Simulation summary

Q: What does HSE06-D3(BJ)//r²SCAN+rVV10 give for the etch step (*O)3Si(OH) + HF(g) + NH3(g) → (*O)2SiF(OH) + *OH + NH3(g) (HF breaking the Si-O back bond, with NH3 as the proton's relay) on amorphous SiO2 with 4.1 OH per nm² (at a site where one Si atom starts bonded to O at 1.60, O at 1.63, O at 1.64, O at 1.64 Å, 1.45 nm² cell) (remark: not checked against measurements; a proton is already shared or passed in the adsorbed state; one patch of a glass that a learned potential made; one site of one small amorphous model; the surface is metastable, as it has a lower form)?
A: The ΔE_co-ads of the two molecules prior to reaction (negative means binding) is -1.76 eV.